{"compound": "rutile SnO2", "space_group": "P4_2/mnm", "system": "neutral tin vacancy, 24-atom supercell", "method": "DFT (PBEsol)", "calculated HOMO-LUMO energy gap ΔE_HL [eV]": 0.000}
{"compound": "InGaAlSb3", "space_group": "P3m1", "system": "neutral aluminum vacancy, 24-atom supercell", "method": "PBE+D4", "calculated HOMO-LUMO energy gap ΔE_HL [eV]": 0.000}
{"compound": "Cd3HgS3Se", "space_group": "P3m1", "system": "neutral selenium interstitial, 32-atom supercell", "method": "DFT (PBEsol)", "calculated HOMO-LUMO energy gap ΔE_HL [eV]": 0.141}
{"compound": "InTe", "space_group": "I4/mcm", "system": "bromine at the tellurium position, biaxial ε_∥ = +1% on (001), doping level 1/16", "method": "r2SCAN meta-GGA", "calculated HOMO-LUMO energy gap ΔE_HL [eV]": 0.000}